First-principles data

Q: What does SG4 give for Al₆N₃PAs₂ (P31m, #157)?
A: The formation energy is -0.50 eV/atom.

Q: What does GGA-PBEsol give for RbMgCuSe₂ (rubidium magnesium copper selenide) (Cmme, #67)?
A: The formation energy is -0.89 eV/atom.

Q: What does GGA-PBEsol give for YHfN (yttrium hafnium nitride) (P-6m2, #187)?
A: The formation energy is -1.14 eV/atom.

Q: What does r²SCAN give for ordered HgS₀.₅Se₀.₂₅Te₀.₂₅ (I-42m, #121)?
A: The formation energy is -0.21 eV/atom.